DFT results

PtLaMg [#129], point defect Au_Pt, 1/8 substitution | GGA-PBEsol | density of states within about 0.4 eV of the Fermi energy: 0.691 states/eV per atom
Sn3Pt2Sc3 [#189], (10-10) surface, thickness t = 19.3 Å | WC | work function Φ: 3.87 eV
Zn5S2SeTe2 [Cm], Cl substituting for S (site 1 of 2), 1 in 6 | r²SCAN+D4+SOC | calculated widest DOS gap near the Fermi level EF: 1.389 eV | calculated energy gap between occupied and unoccupied states: 0.000 eV
AlInV4C2 [#187] | GGA-PBEsol | calculated band gap: 0.00 eV
Ni2BaSi [#166] | GGA-PBEsol | Debye temperature (elastic): 270.2 K
Zn2Ca3Si4 [#12] | GGA-PBEsol | volume per atom: 20.3 Å³/atom
TiAl3-type Pd3V | HSEsol | density of states within about 0.4 eV of the Fermi energy: 0.382 states/eV per atom | spin polarization ratio near the Fermi energy: 13.84 % | maximum spin magnetic moment on a single atom: 1.228 Bohr magnetons
HfRuPtSi2 [I-4m2] | HISS+SOC | calculated band gap: 0.00 eV
Zn2SnGeO6 [R3], Al substituting for Zn (site 2 of 2), 1 in 8 | MACE-MPA-0 (machine-learned potential) | substitutional energy: -3.50 eV
AlSc5Mg4 [#123] | MACE-MPA-0 (machine-learned potential) (remark: without LO-TO splitting) | ω_max(Γ): 262 1/cm
ZnAgAu2 [#166], (11-20) surface, thickness t = 8.6 Å | HSE06 hybrid DFT | calculated band gap: 0.00 eV
NbK3O2S2 [#42], (110) surface, thickness t = 6.9 Å | HISS | valence band maximum below the vacuum level: 6.22 eV
Pt3Se4Te2 [R3], S substituting for Te (site 2 of 2), 1 in 8 | HSE06+D3(BJ) | density of states within about 0.4 eV of the Fermi energy: 0.205 states/eV per atom
Zn3S2Se [#157], point defect Sb_Zn (next to 4 S), with 5.56% antimony | MVS | net spin magnetic moment per cell: 0.997 Bohr magnetons | maximum spin magnetic moment on a single atom: 0.317 Bohr magnetons
Na2ScSbSe4 [P2/m], Sn substituting for Sb, 1 in 4 | DFT-LDA (remark: doubtful) | net spin magnetic moment per cell: 0.234 Bohr magnetons | maximum spin magnetic moment on a single atom: 0.044 Bohr magnetons
Al3CrHf3Ge2 [#157], neutral point defect Vac_Hf, supercell of 27 atoms | vdW-DF-cx | density of states within about 0.4 eV of the Fermi energy: 0.497 states/eV per atom | spin polarization ratio near the Fermi energy: -22.21 % | net spin magnetic moment per cell: 3.08 Bohr magnetons | maximum spin magnetic moment on a single atom: 1.754 Bohr magnetons
BaGa2Si2 [Cmcm], neutral Ga vacancy, 30-atom cell, from the pure elements | HSE06 hybrid DFT (remark: doubtful: it includes the strain energy of another functional's geometry) | defect formation enthalpy ΔHf: 2.14 eV
CdAg2GeS4 [#33] | r2SCAN meta-GGA | ΔHf: -0.47 eV/atom
La2Ir2Pt2P3 [I-4m2] | r²SCAN+SOC (remark: doubtful: it includes the strain energy of another functional's geometry) | ΔHf: -1.23 eV/atom
AgAuYCa [#216], (110) surface, thickness t = 5.0 Å | PET-OMat-S (machine-learned potential) | surface energy σ: 0.60 J m⁻²
NbNi2, (001) film, about 11 Å thick (on the ordered crystal's own axes), with W for the outermost Nb | HSE06 hybrid DFT | density of states within about 0.2 eV of the Fermi energy: 0.492 states/eV per atom
HfScGe4 [#38] | HSE06 hybrid DFT | calculated band gap: 0.00 eV
GaInNSb [#31] | GGA-PBEsol | Debye temperature (elastic): 265.0 K
ordered Sn0.0625Si0.4375Ge0.5 [#156] | GGA-PBEsol | shear modulus (VRH average): 50.23 GPa | Young's modulus E in the Hill approximation: 123.6 GPa | elastic constant C11: 149.6 GPa | elastic constant C12: 46.99 GPa | elastic constant C13: 29.24 GPa
BiSn4Au2Ni6Sb [#1] | r2SCAN meta-GGA | density of states within about 0.4 eV of the Fermi energy: 0.476 states/eV per atom | formation energy referenced to the Cm phases of Ni3AuSn2Sb and Ni3AuSn2Bi: 0.504 meV/atom
HfZr3S3Se5 [Cm], Bi substituting for Zr (next to 2 S and 4 Se), 1 in 6 | HSE06+D3(BJ) (remark: doubtful: the moment doesn't fit the electron count, so bands are partly filled on this k-mesh) | calculated widest DOS gap near the Fermi level EF: 0.905 eV | calculated energy gap between occupied and unoccupied states: 0.000 eV | net spin magnetic moment per cell: 0.500 Bohr magnetons | maximum spin magnetic moment on a single atom: 0.063 Bohr magnetons
CoSe2 [P-3m1] | r²SCAN+rVV10 | density of states within about 0.2 eV of the Fermi energy: 0.566 states/eV per atom | Fermi-surface average of vF: 4.490 10⁵ m/s
CuLi2AsS4 [#121], point defect Sb_S, 1/20 substitution | MACE-MPA-0 (machine-learned potential) | substitutional energy: 1.50 eV
Na2RaAs2 [I4/mmm], Si substituting for As, 1 in 18 | GGA-PBEsol | density of states within about 0.4 eV of the Fermi energy: 0.293 states/eV per atom
AlWO4 [#12], point defect Pb_Al, 1/6 substitution | HSE06 hybrid DFT (remark: doubtful: two programs disagree under PBEsol) | maximum spin magnetic moment on a single atom: 0.498 Bohr magnetons
In4La3Mg2 [#12], neutral point defect Vac_La (site 2 of 2), supercell of 36 atoms | r2SCAN meta-GGA | density of states within about 0.4 eV of the Fermi energy: 0.623 states/eV per atom
AgTeO3 [#11], point defect Hg_Ag (6-fold site), 1/8 substitution | GGA-PBEsol | calculated widest DOS gap near the Fermi level EF: 0.870 eV | calculated energy gap between occupied and unoccupied states: 0.000 eV